1. gas-phase insertion reaction of SiH₂ with WOCl₄ giving WO(SiH₂Cl)Cl₃: ωB97X-D3(BJ) Hirshfeld charge on W in the product 0.56 e, Hirshfeld charge on Si in the product 0.21 e
2. monoclinic hafnium dioxide, Sn-vacancy pair (Sn_Hf–V_O), charge -1, spin 1/2, on the O site with 3 Hf at a mean 2.08 Å, about C1 symmetry, nucleus: Sn with 3 O at 2.12 to 2.44 Å, part of the defect and with the most spin: PBEsol on HSE06 geometries (remark: the isotropic part lacks core polarization) Fermi contact term of the ¹¹⁹Sn hyperfine interaction -8311 MHz, anisotropic part (A∥ − a)/2 of the ¹¹⁹Sn hyperfine interaction -291 MHz
3. amorphous In-Ga-Zn oxide (In:Ga:Zn = 1:1:2), O atom (bonded to 2 Ga and 2 Zn; 3.73 Å from the defect) at interstitial H (charge -1; as a hydroxyl; nearest metals Zn at 2.5 Å, Zn at 2.6 Å, Ga at 2.9 Å, In at 3.4 Å and Ga at 3.5 Å): LAK on r²SCAN geometries (remark: such values missed their lab check; a learned potential made the glass; metals trap two of the electrons, and in HSE06 such forms are almost never as stable as charge +1) ¹⁷O QCC (C_Q) -1.82 MHz
4. SiMe2(NMe2)2 adsorbed on β-Si3N4(0001) with 6.0 F and 6.0 NH per nm², adsorbed as the whole molecule, 0.67 per square nanometre: HSE06-D3//r²SCAN+rVV10 (remark: not checked against measurements) ΔE_ads (negative means binding) -0.55 eV
5. Sr-doped polar orthorhombic HfO₂ (Pca2₁) with Sr on 3.12% of cation sites and charge-compensating vacancies on 1.56% of O sites, ε = 0% (biaxial), (001) film, Hf₃₁SrO₆₃ SQS supercell, uniform P reversal along the tetragonal-mediated path: DFT-LDA (remark: not checked against measurements; the tetragonal structure is distorted) polarisation switching barrier 68.7 meV per formula unit, total energy change on polarization reversal with the dopant configuration frozen 27.8 meV per formula unit, ferroelectric polarization P_s along c, half of the total reversal 2P_s 51.9 μC cm⁻²
6. amorphous 1:3:6 indium-gallium-zinc oxide, O atom (bonded to 2 Ga and 2 Zn; 3.27 Å from the defect) at an O vacancy holding one H (charge +1; as H on metal; the missing O was bonded to 1 Ga and 2 Zn; nearest metals Ga at 1.8 Å, Zn at 1.9 Å, Zn at 2.3 Å, Zn at 2.6 Å and Ga at 3.3 Å): r²SCAN (remark: not checked against measurements; a learned potential made the glass; without the cell's charged background, about 0.2 eV higher per unit of positive charge; with the core hole its sign may differ) initial-state O 1s binding energy relative to the average for oxygen in the defect-free film 0.22 eV, initial-state contribution to the O 1s binding energy shift, referenced to the same atom with no defect present 0.05 eV
7. dissociation of adsorbed C₂H₅ into adsorbed CH₃CH and H on Cu(111): harmonic transition-state theory on rev-vdW-DF2 (remark: this method missed its lab check on barriers) log10 k_fwd (s⁻¹) at 200 °C 2.2, log10 k_fwd (s⁻¹) at 300 °C 4.0, log10 k_fwd (s⁻¹) at 400 °C 5.3, log10 of the backward rate constant in site⁻¹ s⁻¹ at 300 °C and unit coverages 8.9
8. a proton bound to O at the 180° domain wall on (010) in polar orthorhombic (Pca21) HfO2, with the tetragonal pattern reversed and the polar layers in register, which is locally Pbca, charge +1, defect at (0.25, 0.75, 0.25) of the non-polar parent's cell, 3-fold O site, one defect per 53 Å² of wall, wall moving with oxygen staying in its cation tetrahedron: r²SCAN+rVV10 (remark: not checked against measurements) activation energy for motion of an equal area of pristine domain wall 2.124 eV